Simulation summary

At the r2SCAN level, interstitial H at the Σ3 (112)[1-10] symmetric tilt grain boundary in diamond-cubic Si (charge state -1, one solute atom per 1.45 nm²) (remark: not checked against measurements; no finite-size charge correction) shows an E_seg at the most stable segregation site, relative to an interstitial site in bulk Si (negative if bound) of -0.75 eV. According to transition-state theory on r2SCAN+rVV10, a single Al adatom on 1.5% biaxially tensile-strained Ru(0001) (remark: not checked against measurements) has a per-path rate constant for hopping in the lowest-barrier direction at 25 °C of 6.3e+08 s⁻¹, a per-path rate constant for hopping in the lowest-barrier direction at 100 °C of 3.7e+09 s⁻¹, a per-path rate constant for hopping in the lowest-barrier direction at 250 °C of 2.7e+10 s⁻¹ and a per-path rate constant for hopping in the lowest-barrier direction at 400 °C of 8.3e+10 s⁻¹. At the r2SCAN level, W substituting for Al at the Σ7 (321)[-111] symmetric tilt grain boundary in CsCl-type RuAl (3.0 solute atoms per nm²) (remark: the solute's site lies off the boundary plane) shows a minimum W-Ru distance of 2.54 Å, a minimum W-Al distance of 2.92 Å, a Q_Bader of solute W of 0.87 e and an additional expansion perpendicular to the boundary plane vs. the clean boundary of 0.09 Å. According to RPBE, diffusion of the Ti self-interstitial along the (101) twin boundary in C54 TiSi2 (lattice parameters labelled so that a < b < c) (remark: not checked against measurements; a path might leave an antisite behind; may depend on the cell's width) has a migration barrier in the easiest direction minus the bulk's, plus the segregation energy of 0.12 eV. According to r2SCAN+rVV10, the etch step CF4(g) → CF3 (near the surface, with no covalent bond to it) + F (on 1 Ga) (CF4 breaking its C-F bond) on unpassivated GaP(110) surface (in-plane supercell area: 1.25 nm2) (remark: not checked against measurements; its electronic state is in doubt) has a reaction energy referenced to the separated reactants of 1.54 eV. According to HSE06-D3(BJ)//r2SCAN+rVV10, the reaction Sn(OH)4* → Sn vacancy + Sn(OH)4(g) at a top Sn atom (originally bonded to 6 F) on SnF4(001) (1.65 nm² cell) (remark: not checked against measurements; a state is an ion pair, not a neutral adsorbed molecule) has a desorption energy (E_des) of the etch product of 5.42 eV. According to RPBE//rev-vdW-DF2, the reaction Pt(CH3)2(cod)* → Pt(cyclo[CH2CH2CHCHCH2CHCHCH])(CH3)2* + H* on Pt(111) (cod: 1,5-cyclooctadiene) (remark: it probably has a faster way to split; the reactant is unbound in this method, so this means little) has an activation barrier relative to the adsorbed reactant of 0.45 eV. According to PBEsol, Mg at the Ru(0001)/bcc Ta(110) coincidence interface (1 solute per 0.76 nm², 6:5 surface unit cell match, twist angle 19.5°, Ta strain 0.2% and -1.8%) (remark: the same calculation in r2SCAN missed its lab check; an idealized interface, with no sites tried inside the Ta; the conductor would break within itself first) has a Δ(2γ_int) per solute atom in the Rice-Wang model, solute on the Ta fracture surface (negative = embrittling) of -0.98 eV. At the r2SCAN+rVV10//rev-vdW-DF2 level, the elementary step HBr* → Br* + H* on the Si-terminated Mo3Si(110) surface bearing 7.4 pre-adsorbed Br per nm² (periodic surface cell of 1.35 square nanometres) (remark: the same calculation in rev-vdW-DF2 missed its lab check on clean surfaces' barriers; the layer rearranges into a higher form than its reference, and a lower one may exist; it binds differently on the clean surface) shows a coverage-induced shift of the transition-state energy from its clean-surface value, both relative to the gas phase of 1.10 eV. According to RPBE-D3(0) on r2SCAN+rVV10 geometries, a single F atom on free-standing nanoporous graphene (one hexagon of six C atoms removed, 6 pore-edge atoms substituted by O) (at the saddle point for passage through the sheet) (remark: an electronic state is unsure; the spin state depends on the k-mesh) has a total spin moment M_s of 0.54 Bohr magnetons. At the PBEsol on r2SCAN geometries level, the recoil ejection of Br from the surface of aluminum (110) (clean starting surface, added bromine coverage 17.8 nm⁻²) (outermost Br atom with 1 Br-Al bond to the surface, recoil along the outward surface normal, 0.90 nm² cell, 0 K) (remark: the same calculation in r2SCAN missed its lab check on differences between elements' cohesive energies) shows an unrelaxed removal energy of neutral Br (all atoms fixed) of 3.97 eV. At the rev-vdW-DF2 level, the sublimation Au3(C5HF6N2)3(s) → Au3(C5HF6N2)3(g) (C5HF6N2 has SMILES FC(F)(F)c1cc(C(F)(F)F)[n-]n1) (crystalline molecular solid, P-1 symmetry, primitive-cell Z = 2) (remark: this method missed its lab check on differences between like compounds; this functional's sublimation energies depend on the pseudopotentials) shows an E_sub (no ZPE or thermal corrections) of 163.3 kJ mol⁻¹, an estimated sublimation enthalpy ΔH_sub at 298 K (static ΔE_sub − 2RT) of 158.4 kJ mol⁻¹, an energy cost of breaking up the lattice into free molecules without geometry relaxation of 174.8 kJ mol⁻¹ and a single-molecule energy change on optimisation in vacuo from the solid-state geometry of -11.5 kJ mol⁻¹. According to r2SCAN, Mg-segregated Ru(0001)/wz-AlN(000-1) coincidence interface, N-terminated (0.76 nm² of interface per solute atom, surface cell ratio 4:3, relative rotation 30°, residual AlN strain 0.5% / 0.5%) (remark: not checked against measurements; an idealized interface, with no sites tried inside the AlN; includes a transfer of charge that parted faces wouldn't have) has a solute segregation energy to the free AlN fracture surface relative to a substitutional site in bulk Ru (negative if bound) of -4.42 eV. According to r2SCAN, a nearest-neighbor C(O)–H(i) pair in bixbyite In2O3 (#206) (net magnetization 1 μB (q = +2), 0 μB (q = +1)) (remark: it has rearranged away from the named sites; one charge is never the lowest (negative U)) has a configuration-coordinate difference ΔQ between the q = +2 and q = +1 equilibrium geometries of 2.72 amu^½ Å and a ΔR_max between charge states +2 and +1 of 0.17 Å. At the PBEsol on r2SCAN geometries level, La diffusion via vacancies in molybdenum phosphide MoP (#187) (replacing molybdenum, with a molybdenum-site vacancy as its partner) (remark: not checked against measurements; a structure wasn't relaxed in its final electronic state) shows an E_b(solute–vacancy), with E_b > 0 for attraction of 0.49 eV. At the ωB97M-V//ωB97X-D3(BJ) level, the GaH2F···AlH2F product complex formed by gas-phase ligand exchange between GaHF2 and AlH3 (multiplicity = 1) (remark: not checked against measurements) shows a H(298 K) − ΣH(free reactants, 298 K) of -281.1 kJ mol⁻¹. According to LDA + Kubo-Greenwood on PBEsol geometries, randomly distributed Si vacancies in titanium silicide Ti5Si3 (#193) (defect concentration 17% on the Si sublattice, 6.2 per 100 sites overall, FM starting configuration, frozen lattice, orientationally averaged) (remark: may be somewhat high, as the method gives the perfect crystal a resistivity too; the host has few or slow carriers, so it may be off severalfold; relaxed without spin) has a ρ_0↑ (↑ = spin parallel to the starting moments) of 280 μΩ·cm and a spin-resolved residual resistivity for spin opposite to the starting magnetization of 280 μΩ·cm. At the RPBE at r2SCAN's lattice level, a nearest-neighbor N(O)–Sr(Hf) pair in hafnium oxide HfO2 (#29) (charge +2, at a 3-fold site of O, C1 symmetry, local vibrational mode: the highest of 2) (remark: its lab check passed, but had no case like this) shows a harmonic frequency ω of 1084 cm-1. At the HSE06 level, a nearest-neighbor B(Al)–Ca(Al) pair in aluminum nitride AlN (lowest-energy structure taken separately for each charge) (remark: not checked against measurements) shows a P_min (q = +1, E_F at VBM), lowest principal value of the elastic dipole tensor P_ij (P > 0 for expansion) of 3.2 eV, a middle eigenvalue of the elastic dipole tensor, charge state +1, E_F at the valence band maximum (positive for lattice expansion) of 11.8 eV and a maximum principal elastic dipole, charge +1, E_F − E_VBM = 0 (positive for expansion) of 17.7 eV. At the optB88-vdW//rev-vdW-DF2 level, the surface reaction SiH3CH3(a) → CH3(a) + SiH3(a) on Si-terminated CoSi2(111) with Cl preadsorbed at 9.9 atoms nm⁻² (periodic surface cell of 1.12 square nanometres) (remark: the same calculation in rev-vdW-DF2 missed its lab check on clean surfaces' barriers; the surface itself rearranges; the layer has a lower arrangement that the search missed; may include a further rebuilding of the surface; no saddle, and the path may rise further) shows a peak energy of the proposed reaction pathway with respect to the adsorbed reactant of 3.47 eV. According to DD-PBE0 on HSE06 geometries, a Re(Ga) center in indium gallium zinc oxide InGaZnO4 (#10) (Ga and Zn ordered in rows, charge +1, spin 3/2, about C1 symmetry, nucleus: Re with 5 O at 1.92 to 2.09 Å, part of the defect and with the most spin) (remark: transition-metal guests' couplings missed their lab check; the orbital term is left out, and may be large) has an anisotropic ¹⁸⁷Re hyperfine constant b (A∥ = a + 2b) of -23.1 MHz. According to r2SCAN, interstitial B in BN (F-43m) (net spin 0 μB at charge +1 and 1 μB at charge 0, in a metastable form at charge 0) (remark: such energies were too low in their lab check) has a vertical PL energy, conduction band electron captured by the defect at q = +1 of 0.67 eV, a Franck-Condon photoionization energy for electron release from charge 0 of 2.02 eV, an E_em for hole capture at q = 0 (vertical, if radiative) of 2.97 eV and a vertical valence-band-to-defect transition energy, initial charge +1 of 4.33 eV. At the rev-vdW-DF2 level, the band of the O-H stretch of OH bonded to Hf and two Zr (one mode per cell) at the reacting site after the step O-H* + HfCl4 → O-HfCl3* + HCl on hydroxylated monoclinic ZrO2(001) (bridging OH density 7.5 nm⁻²) (slab model with a cell area of 1.1 nm²) (remark: not checked against measurements; the product may have lower forms) shows an infrared intensity per cell for polarization perpendicular to the surface of 0.6 km/mol. At the PBEsol on r2SCAN geometries level, Re diffusion via vacancies in palladium silicide Pd2Si (#189) (replacing palladium, with a palladium-site vacancy as its partner) (remark: not checked against measurements; activation energies built on it missed their lab check) shows a migration barrier E_m (∥ [001]) of 1.67 eV, an upper bound on the barrier to 3D long-range migration, E_m of 2.01 eV and a highest saddle-point energy for solute jumps, relative to the most stable solute–vacancy pair of 1.67 eV. According to DD-PBE0 on HSE06 geometries, Be on Ga's site next to a vacancy of As in zinc-blende GaAs (F-43m) (charge -1, spin 1/2, about Cs symmetry, nucleus: As with 4 Ga at 2.44 to 2.52 Å, 5.95 Å from the atom with the most spin, mean of 2 alike) (remark: this charge is never the stable one; the isotropic part lacks core polarization) has an isotropic hyperfine coupling to arsenic-75 of 118 MHz and a b(⁷⁵As) (anisotropic hf term, A∥ = a + 2b) of 6.89 MHz. According to r2SCAN, the tungsten carbide WC (#187) (WC-type, (11-20)[0001] shear, other stress components relaxed) has a minimum eigenvalue of the acoustic tensor at 17.5% shear strain of 20.9 GPa. At the HSE06 level, Hg on Ti's site in rutile TiO2 (P42/mnm) (net spin 0 μB at charge 0 and 1 μB at charge -1, in a metastable form at charge 0) (remark: one charge is never the lowest (negative U); depends on the cell's size; the host also self-traps holes; such energies were too low in their lab check) shows a vertical valence-band-to-defect transition energy, initial charge 0 of 1.84 eV. At the LAK on r2SCAN geometries level, an O atom (bonded to 2 Ga and 1 Zn at 1.84 to 1.93 Å) in amorphous gallium zinc oxide with an atomic Ga:Zn ratio of 2:1 (pristine, quenched model 8) (remark: such values missed their lab check; a learned potential made the glass) shows a ¹⁷O C_Q of 4.88 MHz. According to r2SCAN+rVV10//rev-vdW-DF2, AlH(CH3)2* on Al/Cu-terminated θ-CuAl2(101) (remark: the same calculation in rev-vdW-DF2 missed its lab check) has an E_ads (negative if bound) of -1.66 eV and a formation energy relative to Al(s), CH4(g) and H2(g) of 0.30 eV. At the HSE06 level, V/N co-substituted polar orthorhombic ZrO2, V at 3.12% of the cation sublattice and N at 1.56% of the anion sublattice (relaxed lattice parameters and positions (zero stress), one Zr31VO63N SQS, no configurational averaging) (remark: not checked against measurements) shows a mean high-frequency relative permittivity of 4.74. At the HSE06 ΔSCF level, an O atom (bonded to 3 Al at 1.77 to 1.81 Å; 4.1 Å from the defect's centre; 4.4 Å into the amorphous Al2O3 from the interface at the C face (000-1) of 4H-SiC) at an O vacancy (charge +2; 2.1 Å into the amorphous Al2O3 from the interface at the C face (000-1) of 4H-SiC) in a stack of Al2O3 on (0001) 4H-SiC (remark: atoms' shifts narrowly missed their lab check; one small model of the interface; includes a wider rearrangement of the stack) shows an O 1s binding energy shift with respect to the same atom without the defect of 1.91 eV. At the r2SCAN level, O on Se's site next to interstitial H in 2H-WSe2 (P63/mmc) (2H polytype, at the measured lattice, charge +1, C3v symmetry, atom: the defect's H, with 1 O as neighbours) shows a highest single-atom vibrational wavenumber with all other atoms frozen of 3517 cm-1, a middle principal Einstein frequency of the atom with the rest of the lattice held fixed of 762 cm-1 and an Einstein wavenumber along the softest principal axis (all other atoms fixed) of 760 cm-1.